HSE06 run on K2ZnV2O7 [P-421m], temperature: 300 finished: κL along the highest-κL direction (BTE, HSE06, 300 K) = 1.11 W/(m·K), isotopically pure mean κL at 300 K (HSE06, BTE) = 0.94 W/(m·K), fraction of the scattering of heat-carrying phonons arising from four-phonon (4ph) processes in an HSE06 Boltzmann transport calculation at 300 K = 26.5 %, Λ at κ_cum/κL = 0.5 (HSE06 phonon BTE, 300 K) = 8.3 nm, lattice contribution to the a-axis thermal conductivity at 300 K (HSE06 + BTE) = 1.11 W/(m·K), phononic thermal conductivity κph parallel to the crystallographic b axis at 300 K from the BTE at the HSE06 level = 1.11 W/(m·K)
r2SCAN run on tetragonal AuO [No. 88] finished: formation energy per atom = -0.08 eV per atom
r²SCAN+rVV10 run on orthorhombic Se5Ta [No. 63] finished: magnetic moment = 0.00 Bohr magnetons per atom
r2SCAN run on tetragonal Mn5N3 [No. 139] finished: average volume per atom = 10.8 Å³ per atom
r2SCAN run on cubic Al2CCuTa3 [No. 227] finished: elastic shear modulus = 142 GPa, modulus of elasticity = 347 GPa
r2SCAN run on monoclinic BiF8Rb2Sb [No. 4] finished: bulk modulus = 26 GPa
PBEsol run on orthorhombic B3W4 [No. 44] finished: magnetic moment = 0.00 Bohr magnetons per atom
r2SCAN run on monoclinic Lu2MoO6 [No. 13] finished: formation energy per atom = -3.16 eV per atom
r2SCAN run on trigonal BiKNi2Sb2Zr2 [No. 156] finished: formation energy per atom = -0.65 eV per atom
r²SCAN+rVV10 run on trigonal Al2AsGeNa [No. 156], (01-12) facet finished: E_surf = 0.68 J m-2
r²SCAN+rVV10 run on tetragonal AsSbSrZn [No. 139] finished: average volume per atom = 24.9 Å³ per atom
r2SCAN run on tetragonal CuAlTe2 (copper aluminum ditelluride) [No. 115], temperature: 300 finished: phonon thermal conductivity along the c axis at 300 K from r2SCAN Boltzmann transport calculations = 10.65 W/(m·K) [measured: CuAlTe2 (chalcopyrite, I-42d): thermal conductivity 0.032 W/(cm K), or 3.2 W/(m K)]
r²SCAN+rVV10 run on monoclinic Cs2GaInTe4 [No. 15] finished: elastic shear modulus = 7 GPa, modulus of elasticity = 19 GPa
HSE06 run on cubic CdCs2F6Hg [No. 225] finished: calculated Eg (direct) = 3.71 eV
r2SCAN run on orthorhombic MgNi2O8V2 [No. 64], (120) facet finished: E_surf = 1.13 J m-2
r2SCAN run on trigonal Be4NbSc3Si4 [No. 164] finished: elastic shear modulus = 99 GPa, modulus of elasticity = 233 GPa
r2SCAN run on Li3BO [P-3m1], (0001) surface finished: E_surf = 0.16 J m-2
r²SCAN+U run on FeSn2SbO8 [Immm], (010) surface finished: E_surf = 1.21 J m-2
r2SCAN run on tetragonal HfLu3Pt4Sn4 [No. 121] finished: average volume per atom = 22.7 Å³ per atom
r²SCAN+rVV10 run on monoclinic NOF3 (trifluoramine oxide) [No. 9], (20-3) facet finished: E_surf = 0.13 J m-2
r2SCAN run on AcNbO4 [P21/c] finished: magnetic moment = 0.00 Bohr magnetons per atom
r²SCAN+rVV10 run on rhombohedral CdCuLuTe4Zn [No. 160] finished: calculated density = 6.63 g/cm^3, ΔE vs. competing phases = 44 meV atom⁻¹, cohesive energy = 3.43 eV per atom
Boltzmann equation in r²SCAN+U, with Mo's mass set to 24.3 run on rhombohedral Cu4Mg3MoO8 [No. 166], temperature: 300, grain: 50, mass of: Mo, mass: 24.3 finished: τ_4ph⁻¹/τ_tot⁻¹ of heat-carrying modes (300 K, BTE, r²SCAN+U, modified mass for one element) = 18.2 %, Λ50 at 300 K (phonon BTE, r2SCAN+U, mass of one element changed) = 7.7 nm, κ_lat(300 K) along the a axis from the BTE with r2SCAN+U force constants and mass substitution on one element = 3.95 W/(m·K), r2SCAN+U phonon thermal conductivity in the b direction at 300 K from the Boltzmann transport equation with one element's atomic mass changed = 3.95 W/(m·K), lattice thermal conductivity along the c axis at 300 K (BTE, r2SCAN+U, one element's mass altered) = 6.32 W/(m·K), r2SCAN+U mean phonon thermal conductivity κph from the Boltzmann transport equation for 50 nm grains at 300 K with the mass of one atomic species altered = 4.09 W/(m·K)
HSE06 run on Y2CS [P63/mmc] finished: average volume per atom = 19.0 Å³ per atom
r²SCAN+rVV10 run on orthorhombic AgAlF5InO [No. 74] finished: elastic shear modulus = 39 GPa, modulus of elasticity = 96 GPa
Boltzmann equation in PET-MAD, on a structure that the potential relaxed and DFT didn't run on tetragonal As4Ga2GeHg [No. 121], temperature: 300, grain: 50 finished: average κL at 300 K (MLIP, BTE) = 7.12 W/(m·K), κph at 300 K along the most thermally conductive direction, from the BTE using a machine learning potential (MLP) = 7.42 W/(m·K), phonon thermal conductivity κph in the direction where it is lowest, from the Boltzmann equation with an ML potential at 300 K = 6.54 W/(m·K), ratio of κL along the most conductive direction to that along the least conductive at 300 K (Boltzmann transport, ML interatomic potential) = 1.13, average isotopically pure lattice thermal conductivity at 300 K (BTE, machine-learning potential) = 7.20 W/(m·K), average fractional linewidth Γ/ω at T = 300 K from the phonon BTE with an ML potential = 1.09 %
AMSET without the carriers' screening of phonons (r²SCAN's bands fitted to HSE06's, with spin-orbit coupling) run on cubic LiMoO2 [No. 216] finished: electron mobility at 900 K (AMSET) = 1 cm² V⁻¹ s⁻¹, AMSET-calculated power factor (PF) at 900 K, maximised over electron concentration = 6.4 μW/(cm K²), Seebeck coefficient calculated with AMSET at 900 K and an electron concentration of 10¹⁹ cm⁻³ = -667 uV/K, peak dimensionless figure of merit for electron carriers at 900 K with an assumed phonon thermal conductivity κph = 0.54, electron mobility μe at 900 K along the second-highest-mobility axis (AMSET) = 1 cm² V⁻¹ s⁻¹, polar optical phonon scattering rate of electrons in the pure crystal at 900 K = 296.3 per ps
r²SCAN+U, with HSE06's ε∞ run on monoclinic Cu3V2O8 (copper(II) orthovanadate) [No. 14] finished: total (electronic + ionic) dielectric constant = 9.8
G₀W₀@r²SCAN, with spin-orbit coupling where it matters, averaged at 300 K, over all directions run on Ba2In4AsP3 [P3m1], start: r²SCAN, carriers: holes finished: G₀W₀ mean hole effective mass mh* = 0.15 m₀
r2SCAN run on monoclinic BiGaO8Sb2 [No. 15] finished: magnetic moment = 0.00 Bohr magnetons per atom
r2SCAN run on tetragonal Si2C (disilicon carbide) [No. 138] finished: formation energy per atom = 0.03 eV per atom
HSE06 run on trigonal Al2O9Rh4 [No. 165] finished: average volume per atom = 9.8 Å³ per atom